First-principles data

* Y₃WO₇ [C222₁, No. 20], neutral O-site vacancy (site 2 of 5), supercell of 44 atoms: GGA-PBEsol mean density of states in a window of roughly ±0.4 eV centred on E_F 0.053 states/eV per atom
* ordered AgCl₀.₅Br₀.₅ [I-42d, No. 122], Cl-site S, 1-in-8 replacement: M08-SO (remark: doubtful) theoretical largest gap near E_F 3.122 eV, theoretical HOMO-LUMO gap 3.122 eV, total spin moment m_s of the cell 1 Bohr magnetons, highest spin moment of any atom 0.365 Bohr magnetons
* ScAl5N6 [P3m1], neutral Al vacancy (site 3 of 5), 48-atom cell: Hartree-Fock theoretical largest gap near E_F 6.824 eV, theoretical HOMO-LUMO gap 6.824 eV
* KScSe₂ (10-10) [P-3m1, No. 164], 13.6 Å slab: MS1 EA 2.9 eV
* Sc₆RuTe₂ [P-62m, No. 189]: LDA (VWN) mean density of states in a window of roughly ±0.4 eV centred on E_F 1.020 states/eV per atom
* CaMg₂Al₂N₄ [Cm, No. 8]: HSE ΔE_f -1.1 eV/atom
* CoPt₄Cu₅ (001) [P-1, No. 2], 11.3 Å slab: GGA-PBEsol work function Φ 5.1 eV
* LaCrS3 [Pnma], (010) surface, 3.8 Å film: HSEsol magnetization M 0.6 μB/atom
* MgCd₅Te₆ [P2, No. 3], Te-site Sb (next to 4 Cd), 1-in-12 replacement: r²SCAN theoretical largest gap near E_F 1.247 eV, theoretical HOMO-LUMO gap 0.000 eV
* TlMnAsI₆ (11-20) [P312, No. 149], 3.7 Å slab: GAM ionization potential (IP) 5.8 eV
* Nb₂VMo (110) [Fm-3m, No. 225], 6.7 Å slab: HSE mean density of states in a window of roughly ±0.2 eV centred on E_F 0.949 states/eV per atom
* Eu2GeAs2 [Cmc21]: GGA-PBEsol ΔE_f -0.9 eV/atom
* Nb₃S₄ [P6₃/m, No. 176], S-site Br (6-fold site), doped with 4.17% bromine: SOGGA11 mean density of states in a window of roughly ±0.4 eV centred on E_F 0.432 states/eV per atom
* WRuNiSi₃ (11-20) [R3m, No. 160], 3.9 Å slab: r2SCAN+rVV10 work function Φ 4.8 eV
* Sn3S4Se2, As substituting for Se in a sheet, 25% As: rSCAN (remark: doubtful) work function Φ 6.4 eV
* Hf₂CrIr [P4/mmm, No. 123]: HSE magnetization M 0.2 μB/atom